Computed values

MoCl5 on hydroxylated β-phase Ga2O3(010), 5.8 terminal and 5.8 bridging OH per nm², coverage 0.73 per nm², reacted: MoOCl5 (with O from the surface, on Ga) by ωB97M-V//r2SCAN+rVV10 (remark: not checked against measurements; other products may be lower) → reactive adsorption energy E_ads vs. gas-phase adsorbate (more negative = stronger binding) -2.87 eV
SiH3(NMe2) adsorbed on Ge(100)-(2×1), with one SH and one H on each dimer, and every SH on the same side of the row, coverage 0.78 per nm², reacted: SiC2H10N (with H from the surface, unbound) by HSE06-D3//r2SCAN+rVV10 (remark: not checked against measurements; other products may be lower) → reactive adsorption energy E_ads vs. gas-phase adsorbate (more negative = stronger binding) -0.72 eV
Cl2 on an initially clean (10-10) surface of AlN, coverage 1.08 per nm², reacted: split into Cl (on Al) and Cl (on N), 1 Cl-Cl bond opened by HSE06-D3//r2SCAN+rVV10 (remark: not checked against measurements; other products may be lower) → reactive adsorption energy E_ads vs. gas-phase adsorbate (more negative = stronger binding) -3.80 eV
SiMe3(NHSiMe3) adsorbed on bare monoclinic HfO2(001), coverage 0.95 per nm², reacted: split into SiC3H10N (on Hf) and SiC3H9 (on O), 1 Si-N bond opened by ωB97M-V//r2SCAN+rVV10 (remark: not checked against measurements; the surface is metastable, as it has a lower form; other products may be lower) → reactive adsorption energy E_ads vs. gas-phase adsorbate (more negative = stronger binding) -3.24 eV
HBr adsorbed on fluorinated wurtzite ZnO(0001), with 5.6 bridging F per nm², coverage 0.92 per nm², reacted: split into Br (on Zn) and H (on O), 1 Br-H bond opened by RPBE-D3//r2SCAN+rVV10 (remark: not checked against measurements; the slab has an unscreened polarization field) → reactive adsorption energy E_ads vs. gas-phase adsorbate (more negative = stronger binding) -1.39 eV
SiHCl3 adsorbed on Si0.5Ge0.5(100) with OH on the Si and H on the Ge of each dimer, on alternate sides of the row, coverage 0.82 per nm², reacted: split into SiOHCl3 (with OH from the surface, unbound) and H (on Si), 1 Si-H bond opened by r2SCAN+rVV10 (remark: not checked against measurements; one random arrangement of the alloy; other products may be lower) → reactive adsorption energy E_ads vs. gas-phase adsorbate (more negative = stronger binding) -1.00 eV
HCOOH adsorbed on hydroxylated bixbyite In2O3(111) with 3.4 × 10¹⁴ bridging OH per cm², coverage 0.56 per nm², reacted: split into CHO2 (on In) and H (on O), 1 O-H bond opened by HSE06-D3//r2SCAN+rVV10 (remark: not checked against measurements; other products may be lower) → reactive adsorption energy E_ads vs. gas-phase adsorbate (more negative = stronger binding) -1.72 eV
pyridine adsorbed on Pt(111), with a quarter layer of O in fcc hollows (2×2), coverage 0.94 per nm², reacted: split into C5H4N (on O and Pt) and H (on Pt), 1 C-H bond opened by r2SCAN+rVV10 (remark: not checked against measurements; other products may be lower) → reactive adsorption energy E_ads vs. gas-phase adsorbate (more negative = stronger binding) -2.31 eV